Computed values

TiCrAs2 (P-6m2) / DFT (PBEsol) / total magnetic moment per atom 0.00 μB/atom
MgNi(CN)2 (R-3m, No. 166) / DFT (r2SCAN) / mass density 3.18 g/cm3 / signed distance to the hull of all other phases (positive above) 358 meV atom⁻¹ / crystal binding energy relative to isolated atoms 5.34 eV/atom / density of states at the Fermi level 0.13 per eV per atom